{"compound": "TeMoO₆", "system": "sheet, on the lattice of WMoO6", "method": "DFT-LDA", "remark": "doubtful", "work function [eV]": 8.26}
{"compound": "HfMoTe₄", "system": "sheet, -0.8% biaxial strain in its plane", "method": "LAK", "work function [eV]": 5.25}
{"compound": "NbSSe", "system": "sheet, -3% biaxial strain in its plane", "method": "r2SCAN meta-GGA", "remark": "doubtful", "work function [eV]": 5.63}
{"compound": "PtS (platinum monosulfide)", "system": "sheet", "method": "DFT-LDA", "work function [eV]": 5.55}
{"compound": "CuScAsCl", "system": "sheet", "method": "DFT-LDA", "remark": "doubtful", "work function [eV]": 3.89}
{"compound": "Ge2CrWTe6", "system": "sheet", "method": "DFT (PBE)", "remark": "doubtful", "work function [eV]": 4.66}
{"compound": "LuTaS₂Se₂", "system": "sheet", "method": "rSCAN", "remark": "doubtful", "work function [eV]": 5.87}
{"compound": "VAsCl", "system": "sheet, on the lattice of VAsBr", "method": "r2SCAN meta-GGA", "remark": "doubtful", "work function [eV]": 5.31}
{"compound": "Fe₂SbPSe₆", "system": "sheet", "method": "DFT-LDA", "remark": "doubtful", "work function [eV]": 4.73}
{"compound": "FeSe", "system": "sheet, +0.5% biaxial strain in its plane", "method": "DFT (PBE)", "remark": "doubtful", "work function [eV]": 4.37}
{"compound": "W₂NbS₅Se", "system": "sheet", "method": "DFT (PBE)", "remark": "doubtful", "work function [eV]": 5.53}
{"compound": "C (carbon)", "system": "sheet", "method": "r2SCAN meta-GGA", "work function [eV]": 4.27}
{"compound": "NbWS₃Se", "system": "sheet", "method": "DFT (PBE)", "remark": "doubtful", "work function [eV]": 5.83}
{"compound": "GeBi₂Te₄", "system": "sheet, +6% biaxial strain in its plane", "method": "revPBE", "remark": "doubtful", "work function [eV]": 4.84}
{"compound": "Ge2P2Te", "system": "sheet, +2.4% biaxial strain in its plane", "method": "PW91", "work function [eV]": 5.08}
{"compound": "NbMoS₄", "system": "sheet, +2% biaxial strain in its plane", "method": "DFT-LDA", "work function [eV]": 6.28}
{"compound": "HfSnSe₂Te₂", "system": "sheet, +1.5% biaxial strain in its plane", "method": "RPBE", "remark": "doubtful", "work function [eV]": 5.42}
{"compound": "ordered W₀.₂₅Mo₀.₇₅Se₀.₂₅Te₁.₇₅", "system": "sheet, +1.5% biaxial strain in its plane", "method": "DFT (PBE)", "remark": "doubtful", "work function [eV]": 3.79}
{"compound": "AlVTe₄", "system": "sheet, +0.8% biaxial strain in its plane", "method": "DFT (PBEsol)", "work function [eV]": 4.99}
{"compound": "Cu₃GeSe₄", "system": "sheet, on the lattice of Sn3GeSe4", "method": "DFT-LDA", "remark": "doubtful", "work function [eV]": 5.81}
{"compound": "CrNbS₄", "system": "sheet", "method": "HSE03", "remark": "not the ground state; doubtful: this k-mesh is coarse for a metal", "work function [eV]": 6.29}
{"compound": "VSe₂ (vanadium diselenide)", "system": "sheet, +3% uniaxial strain along a shortest lattice vector, other dimensions held", "method": "DFT (PBEsol)", "work function [eV]": 5.11}
{"compound": "InSc₃SeTe₅", "system": "sheet", "method": "r2SCAN meta-GGA", "remark": "doubtful", "work function [eV]": 5.01}
{"compound": "TiSSe", "system": "sheet", "method": "DFT (PBE)", "remark": "doubtful", "work function [eV]": 5.46}